Simulation summary

r²SCAN predicts that HfAuCu<sub>4</sub> [F-43m] (-1% isotropic strain within the (001) plane) has a minimum optical phonon frequency ω<sub>min</sub> at the Γ point (imaginary modes negative) of 102.1 cm-1.

PBEsol on HSE06 bands with spin–orbit coupling predicts that yttrium orthoaluminate [P3m1] (-1% isotropic strain within the (0001) plane) has an orientation-averaged electron mobility at room temperature of 93.59 cm² V⁻¹ s⁻¹, a directionally averaged electron mobility in the plane of the applied strain at room temperature of 110.6 cm² V⁻¹ s⁻¹ and a cross-plane electron mobility (normal to the strained plane, 300 K) of 59.57 cm² V⁻¹ s⁻¹.

PBEsol gives BaSrAuP [F-43m] (remark: doubtful) a static dielectric constant ε<sub>0</sub> of 38.8.

r²SCAN gives Sr<sub>2</sub>CdO<sub>3</sub> [Immm] (lattice fixed to that of Ca<sub>2</sub>CdO<sub>3</sub>) a mean distance to the closest neighbouring atom of 2.182 Å and a d<sub>avg</sub> (Sr site to first-shell neighbours) of 2.334 Å.

PBEsol predicts that YTi2Rh3 [P4/mmm] has a stiffness matrix element C33 of 265.3 GPa, a stiffness matrix element C44 of 46.56 GPa, a Voigt-Reuss-Hill Poisson ratio ν<sub>VRH</sub> of 0.355, a polycrystalline longitudinal sound velocity of 5.215 km s⁻¹, a S-wave velocity of the polycrystalline material of 2.472 km s⁻¹ and an elastic Debye temperature θ<sub>D</sub> of 328.0 K.

HSE06 gives YAlF<sub>6</sub> [Fm-3m] a calculated band gap of 9.56 eV.

PET-OMAD-S (machine-learned potential) gives Y<sub>2</sub>AsSe [Pmmn] a bulk elastic modulus of 81 GPa.

PBEsol gives Y2ScAg [P4mm] (on the lattice of Y2ScZn) a D(E) averaged from about 0.2 eV below to about 0.2 eV above E<sub>F</sub> of 1.460 states/eV per atom, a mean Fermi speed of 2.285 10⁵ m/s, a Drude plasma energy ħω_p averaged over directions of 3.357 eV, a ħω_p,ab of 3.706 eV, an ω<sub>p</sub> ∥ c of 2.516 eV and a product of resistivity and electron mean free path, averaged over directions of 12.62 10⁻¹⁶ Ω m².

r²SCAN gives GaAl2N3 [Immm] a maximum first-shell bond length around aluminum of 2.054 Å.

MACE-MPA-0 (machine-learned potential) gives BaPd<sub>2</sub>Sn [R-3m] (remark: without LO-TO splitting) a highest-frequency Γ mode without LO–TO splitting of 159 cm-1.

PBEsol gives Li2TlI3 [P-4m2] (at 4 GPa) an average electronic part of the relative permittivity of 5.051, a long-wavelength index of refraction (isotropic average) of 2.247, a birefringence Δn (n<sub>e</sub> − n<sub>o</sub>) of -0.109 and a minimum optical phonon frequency ω<sub>min</sub> at the Γ point (imaginary modes negative) of 11.60 cm-1.

PBEsol gives Cs3Rb2AgSb2 [R-3m] a hole effective mass m<sub>h</sub>* harmonically averaged over directions of 0.931 m_0, a G<sub>VRH</sub> of 6.77 GPa, a Hill-averaged Young's modulus of 17.58 GPa, a stiffness matrix element C11 of 27.95 GPa and a stiffness matrix element C12 of 11.30 GPa.

PBEsol gives Ag<sub>3</sub>H<sub>2</sub>F [I4/mmm] (remark: without LO-TO splitting) a highest-frequency Γ mode without LO–TO splitting of 1557 cm-1.

PBEsol gives LiFeCl<sub>4</sub> [I-4] a net magnetic moment μ of 0.83 μB per atom.

optB88-vdW predicts that Cu<sub>2</sub>HgSnSe<sub>2</sub>Te<sub>2</sub> [Fmm2] (uniaxial strain ∥ [010]: -1%) has a D(E) averaged from about 0.2 eV below to about 0.2 eV above E<sub>F</sub> of 0.131 states/eV per atom, a strain energy E<sub>s</sub> of 0.346 meV/atom and an axial stress under uniaxial loading (tensile positive) of -0.436 GPa.

LDA gives RhCdIn [Imma] a calculated band gap of 0.00 eV.